Within DFT (PBEsol), Nb₁₂InAl₃ (space group Pmmm, orthorhombic) (+1.5% uniaxial strain parallel to [010]) (remark: doubtful: the average over energy may be far from the value at the Fermi level itself, and can even change the other way) is found to have a density of states N(E) averaged over approximately EF ± 0.4 eV of 1.185 states/eV per atom.
Within DFT (r2SCAN), Ta3O8 (space group Pmma) (-1.5% uniaxial strain along [010]) is found to have a density of states N(E) averaged over approximately EF ± 0.4 eV of 0.402 states/eV per atom, an E_strained − E_unstrained of 5.421 meV atom⁻¹ and an applied uniaxial stress (σ > 0 for tension) of -8.437 GPa.
Fe₆C₃N₂ (space group R3̄m, rhombohedral) (at 4 GPa) was studied in DFT (r2SCAN), where its density of states N(E) averaged over approximately EF ± 0.4 eV equals 0.769 states/eV per atom.
Ti2NbNi3Cu3Al3 (space group Imm2) was studied in optPBE-vdW, where its density of states N(E) averaged over approximately EF ± 0.4 eV equals 0.393 states/eV per atom.
Within hybrid DFT (HSE06), Ti₄S₂Te₃Se₃ (space group Pm, monoclinic) (using the W₄S₂Te₃Se₃ cell parameters) is found to have a density of states N(E) averaged over approximately EF ± 0.4 eV of 0.394 states/eV per atom.
CoPd₂NiSi₄ (space group Pm, monoclinic) was studied in LAK, where its density of states N(E) averaged over approximately EF ± 0.4 eV equals 0.264 states/eV per atom.
Within hybrid DFT (HSE06), Ta2Sn3S6Se4 (space group P3m1) (at 1 GPa) is found to have a density of states N(E) averaged over approximately EF ± 0.4 eV of 0.207 states/eV per atom.
NbVReMoB₄ (space group Amm2, orthorhombic) was studied in DFT (r2SCAN), where its density of states N(E) averaged over approximately EF ± 0.4 eV equals 0.411 states/eV per atom.
Sn₂Sb₂O₇ (space group C2/m, monoclinic) was studied in LAK, where its density of states N(E) averaged over approximately EF ± 0.4 eV equals 0.160 states/eV per atom.
Within DFT (r2SCAN), Zr3In2S6 (space group C2/m) is found to have a density of states N(E) averaged over approximately EF ± 0.4 eV of 0.390 states/eV per atom.
Within DFT (r2SCAN), LuCu₂O₄ (space group I4₁/a, tetragonal) (+2% strain along the [001] axis, no transverse cell relaxation) is found to have a density of states N(E) averaged over approximately EF ± 0.4 eV of 0.251 states/eV per atom, a spin polarization ratio near the Fermi energy of 87.76 %, a maximum spin magnetic moment on a single atom of 0.319 Bohr magnetons, an E_strained − E_unstrained of 4.678 meV atom⁻¹ and an applied uniaxial stress (σ > 0 for tension) of 7.825 GPa.
Within hybrid DFT (HSE06), PdAgZnAl (space group P4/nmm, tetragonal) is found to have a density of states N(E) averaged over approximately EF ± 0.4 eV of 0.217 states/eV per atom.
MnIrCoAl (space group F4̄3m, cubic) was studied in hybrid DFT (HSE06), where its density of states N(E) averaged over approximately EF ± 0.4 eV equals 0.443 states/eV per atom, its spin polarization ratio near the Fermi energy equals -39.42 % and its maximum spin magnetic moment on a single atom equals 3.820 Bohr magnetons.
Within r2SCAN+D3(BJ), VW₄S₉Te (space group R3m, rhombohedral) is found to have a density of states N(E) averaged over approximately EF ± 0.4 eV of 0.112 states/eV per atom, a spin polarization ratio near the Fermi energy of -37.90 % and a maximum spin magnetic moment on a single atom of 0.986 Bohr magnetons.
Ti₄Te₅S₃ (space group Cm, monoclinic) (using the Hf₄Te₅S₃ cell parameters) was studied in TM (remark: doubtful: the average over energy may be far from the value at the Fermi level itself, and can even change the other way), where its density of states N(E) averaged over approximately EF ± 0.4 eV equals 0.453 states/eV per atom.
Hf₃CN₂ (space group C2/m, monoclinic) (ordered C2/m structure with 50% unlike-atom pairs) was studied in TPSS, where its density of states N(E) averaged over approximately EF ± 0.4 eV equals 0.257 states/eV per atom.